- orthorhombic TlCaZrF7 in Cmcm, orthorhombic: r²SCAN energy offset between the first and second valence bands 0.00 eV
- La3Ge6N11 in P4bm: r²SCAN energy offset between the first and second valence bands 0.00 eV